DFT results

[r2SCAN+rVV10] CuLaBaTe3 (Pnma), (001) surface plane, Ba termination above Te, from the bulk band edges: E_vac − E_VBM = 3.23 eV